{"compound": "ordered Mg₀.₅Zn₀.₅Se", "space_group": "I-42d, no. 122", "system": "V_{Mg} center, optimal growth conditions for forming the defect", "method": "r2SCAN+rVV10 with HSE06 band edges", "remark": "further charges may be stable", "formation energy (EF = Eg/2) [eV]": 1.46}
{"compound": "HgCdTe2", "space_group": "P-4m2", "system": "Te vacancy", "method": "DD-RSH-CAM", "remark": "further charges may be stable", "E(2+/0) - E_VBM [eV]": 0.64, "E_CBM - E(2+/0) [eV]": 0.32}
{"compound": "ilmenite-type TiNiO₃", "system": "neutral V_{Ni} center, at the Ni-rich extreme", "method": "r2SCAN+U", "total moment difference (final − initial) [Bohr magnetons]": 2}
{"compound": "InMnAgTe₃", "space_group": "Cm, no. 8", "system": "(010) surface, top layer InMnAgTe3, then InMnAgTe3", "method": "r2SCAN+rVV10", "surface relaxation Δz of the outer In atoms (relative to the slab center, outward positive) [Å]": -0.58, "surface relaxation Δz of the outer Ag atoms (relative to the slab center, outward positive) [Å]": -0.71, "surface relaxation Δz of the outer Mn atoms (relative to the slab center, outward positive) [Å]": -0.91}